Simulation summary

Co2 Hf1 Si2(100) slab (space group I4/mmm), 7.4 Å film by GGA-PBE => density of states within about 0.2 eV of the Fermi level 0.957 states/eV per atom
CoNi (space group R-3m), (11-20) surface, 3.7 Å film by GGA-PBEsol => density of states within about 0.2 eV of the Fermi level 1.527 states/eV per atom, largest spin moment on one atom 1.922 μB
Ni1 Se1 (space group P4/nmm), atomically thin sheet, 1 layer by DFT-LDA (remark: doubtful) => density of states within about 0.2 eV of the Fermi level 1.696 states/eV per atom
ordered Hf0.5Ti0.5Se2 (space group C2/m) by DFT-LDA => density of states within about 0.2 eV of the Fermi level 0.227 states/eV per atom
Nb1 S4 W1 (space group Cm), atomically thin sheet, 1 layer by GGA-PBE => density of states within about 0.2 eV of the Fermi level 0.457 states/eV per atom
B1 CdSe(001) slab, 11.5 Å film by GGA-PBE (remark: doubtful) => density of states within about 0.2 eV of the Fermi level 0.150 states/eV per atom
rutile-type PdF2(100) slab (space group P42/mnm), 12.0 Å film by GGA-PBEsol => density of states within about 0.2 eV of the Fermi level 0.728 states/eV per atom
Si4 Ta1 Ti1 (space group Amm2) by GGA-PBE => density of states within about 0.2 eV of the Fermi level 0.432 states/eV per atom
Fe1 O4 Sr2, (001) surface slab, about 12 Å thick (on the ordered crystal's own axes) by GGA-PBEsol (remark: doubtful) => density of states within about 0.2 eV of the Fermi level 0.262 states/eV per atom, spin polarisation near the Fermi level -45.53 %
Pt2Se3Te (space group P3m1), sheet, 2 layers by DFT-LDA => density of states within about 0.2 eV of the Fermi level 0.284 states/eV per atom
PdZrWS6 (space group Cm) by PBE+D3(BJ) => density of states within about 0.2 eV of the Fermi level 0.184 states/eV per atom
Hf2ZrWC4 (space group C2/m), (010) surface, 8.0 Å film by GGA-PBEsol => density of states within about 0.2 eV of the Fermi level 0.312 states/eV per atom
Mg1 Tl1 Y1 (space group P-62m) by DFT-LDA (remark: doubtful) => density of states within about 0.2 eV of the Fermi level 0.196 states/eV per atom
Re(0001) slab (space group P63/mmc), 6.7 Å film by r²SCAN => density of states within about 0.2 eV of the Fermi level 0.969 states/eV per atom
ordered MoGe0.5Si1.5(010) slab (space group Amm2), 9.1 Å film by r²SCAN => density of states within about 0.2 eV of the Fermi level 0.407 states/eV per atom
Co3 Fe2(001) slab (space group I4/mmm), 7.1 Å film by PW91 => density of states within about 0.2 eV of the Fermi level 0.714 states/eV per atom, spin polarisation near the Fermi level -62.89 %, largest spin moment on one atom 2.700 μB
rock-salt HfC(001) slab (space group Fm-3m), 11.5 Å film by r²SCAN => density of states within about 0.2 eV of the Fermi level 0.127 states/eV per atom
O4 Ta1 W1(110) slab (space group I41md), 7.4 Å film by GGA-PBE => density of states within about 0.2 eV of the Fermi level 0.221 states/eV per atom
Bi1 In1(100) slab (space group P4/nmm), 9.9 Å film by WC => density of states within about 0.2 eV of the Fermi level 0.413 states/eV per atom
1T-TiSe2 (space group P-3m1) by optB88-vdW => density of states within about 0.2 eV of the Fermi level 0.258 states/eV per atom, mean Fermi velocity 3.244 10⁵ m/s
ordered PtGe0.5Si0.5 (space group Pmma) by GGA-PBE => density of states within about 0.2 eV of the Fermi level 0.183 states/eV per atom
TiS (space group P-6m2) by DFT-LDA (remark: doubtful) => density of states within about 0.2 eV of the Fermi level 0.193 states/eV per atom
Hf2TiMoC4 (space group C2/m), (010) surface, 6.3 Å film by r²SCAN => density of states within about 0.2 eV of the Fermi level 0.369 states/eV per atom
Al2 Ni1 Ta1(100) slab (space group I-4m2), 5.6 Å film by GGA-PBE => density of states within about 0.2 eV of the Fermi level 0.711 states/eV per atom